Calculated properties

| Formula | Space group | Case | Functional | Remark | Substitution energy E<sub>sub</sub> [eV] |
|---|---|---|---|---|---|
| rock salt lead telluride | Fm-3m | Sb<sub>Te</sub>, 1/16 substitution | SevenNet-0 (machine-learned potential) | - | 1.0 |
| orthorhombic Ti<sub>2</sub>CdPb | Pmmm | In<sub>Cd</sub>, 1/8 substitution | WC | doubtful: it includes the strain energy of another functional's geometry | -0.2 |
| elpasolite CLYC | - | Tl<sub>Cs</sub>, 1/8 substitution | DFT-PBEsol | - | 2.5 |
| tetragonal ThRhSi<sub>3</sub> | I4mm | Al<sub>Si</sub> (4-fold site), 1/15 substitution | DFT-PBEsol | - | 0.0 |
| trigonal HfSe<sub>2</sub> (hafnium diselenide) | P-3m1 | P<sub>Se</sub>, -0.75% (0001) epitaxial strain, dopant fraction 1/18 | PET-OMAD-S+D3(BJ) (machine-learned potential) | - | 1.8 |
| cubic SrIr<sub>2</sub> | Fd-3m | Ag<sub>Ir</sub>, 1/16 substitution | PET-OMat-S (machine-learned potential) | - | 0.0 |
| tetragonal NbP (niobium phosphide) | I4<sub>1</sub>md | W<sub>Nb</sub>, 1/18 substitution | DFT-PBEsol | doubtful | 1.0 |
| hexagonal ordered Ta<sub>0.5</sub>Nb<sub>0.5</sub>C | P-6m2 | Mo<sub>Nb</sub>, 1/8 substitution | PET-OMat-S (machine-learned potential) | - | 0.8 |